Calculated properties

Crystal & Symmetry & System & Theory & Remark & Result \\
\hline
hexagonal Pt$_{2}$Si$_{3}$ & No. 194 & Re atom occupying a Pt lattice site, 25% Re & DFT-HSE06 & - & N(E) within ~0.4 eV of E$_{F}$ 0.324 states/eV per atom \\
tetragonal Cs$_{2}$HfBrI$_{5}$ & No. 107 & Te atom occupying a Br lattice site, 1 in 4 & DFT-PBEsol & - & substitution energy E$_{sub}$ 2.78 eV \\
tetragonal ordered In$_{0.2}$Al$_{0.8}$P$_{0.4}$As$_{0.6}$ & No. 119 & - & r²SCAN+rVV10 & - & calculated widest band gap in the vicinity of the Fermi level 1.589 eV; calculated HOMO-LUMO energy gap ΔE$_{HL}$ 1.589 eV \\
SrAu2AgZn2 & P-3m1 & - & vdW-DF2 & doubtful & N(E) within ~0.4 eV of E$_{F}$ 0.393 states/eV per atom \\
monoclinic Al$_{7}$P$_{4}$As$_{3}$ & No. 8 & neutral Al vacancy defect (site 1 of 7), 42-atom cell, from the pure elements & PET-OMat-S (machine-learned potential) & - & formation enthalpy 4.63 eV \\
Ta$_{2}$GaC MAX phase & No. 194 & Re atom occupying a Ta lattice site, 1 in 16 & DFT (LDA) & - & N(E) within ~0.4 eV of E$_{F}$ 0.382 states/eV per atom \\
YScPd & P31m & In substituting for Sc, 1 in 9 & DFT-PBEsol & - & N(E) within ~0.4 eV of E$_{F}$ 0.989 states/eV per atom \\
rhombohedral SnHgS$_{2}$ & No. 166 & (11$\bar{2}$0) surface, 5.4 Å film & DFT-HSE06 & - & calculated band gap 1.53 eV \\
cubic Rh$_{3}$Bi$_{2}$S$_{2}$ & No. 199 & neutral S-on-Rh antisite, 28-atom cell, from the pure elements & DFT-PBEsol & - & formation enthalpy 1.78 eV \\
In$_{6}$GaBi$_{2}$ & - & (001) thin film, about 8 Å thick (on the ordered crystal's own axes), with Hg for the outermost In & DFT-HSE06 & - & WF 4.26 eV \\
rhombohedral SrLaPSe & No. 160 & neutral Sr-on-La antisite, 28-atom cell, from the pure elements & WC & doubtful: it includes the strain energy of another functional's geometry & formation enthalpy 1.40 eV \\
monoclinic CuIrS$_{2}$ & No. 12 & (100) surface, 5.8 Å film & DFT (LDA) & doubtful: the cells may differ in a second way, such as a distortion that only some of them made, so their differences needn't come from the stated change & calculated band gap 0.57 eV \\